First-principles data

Q: What does rigid-ion Morse (force field) give for MgO (space group F-43m)?
A: The shear modulus (VRH average) is 29.96 GPa, the Hill Young's modulus EH is 83.04 GPa, the elastic stiffness constant C11 is 135.6 GPa, the elastic stiffness constant C12 is 114.2 GPa, the elastic stiffness constant C44 is 57.88 GPa and the ν_VRH is 0.386.
In the lab, MgO (Fm-3m) shows a shear modulus of 129 GPa (treated as isotropic solid). In the lab, MgO (NaCl type, Fm-3m) shows a Young's modulus of 310 GPa (polycrystal). In the lab, MgO (rock salt, Fm-3m) shows a Poisson's ratio of 0.18 (293 K).

Q: What does r2SCAN give for In1 Ni1 P1 Zn1 (space group P3m1, No. 156)?
A: The density of states N(E) averaged over approximately EF ± 0.2 eV is 0.364 states/eV per atom and the average Fermi velocity is 7.597 10⁵ m/s.

Q: What does SevenNet-0 (machine-learned potential) give for Hf1 Nb2 O10 Zr2 (space group R-3m, No. 166) (ε_biax = +2% in the (0001) plane)?
A: The E_strained − E_unstrained is 6.384 meV/atom and the average in-plane normal stress (+ tensile, − compressive) is 4.608 GPa.

Task: estimate the PBE result for S1 Se1 Sn4 Te2 (space group P2/m, No. 10) (ε_biax = -3% in the (001) plane).
Answer: average volume per atom 28.4 A^3/atom

Q: What does MACE-MPA-0 (machine-learned potential) give for Ba1 Ca1 O6 Sn2 (space group P4/mmm, No. 123)?
A: The formation energy per atom is -2.28 eV per atom.

Task: estimate the vdW-DF-C09 result for Al2 Ga4 P5 Sb1 (space group Cm, No. 8).
Answer: harmonic mean of the directional hole effective masses 0.202 m₀

Task: estimate the MACE-MPA-0 (machine-learned potential) result for Hf2 Mo1 N3 (space group I4/mmm, No. 139).
Answer: formation energy per atom -1.32 eV per atom

Task: estimate the rSCAN result for TiSi (space group P63/mmc).
Answer: average Fermi velocity 3.526 10⁵ m/s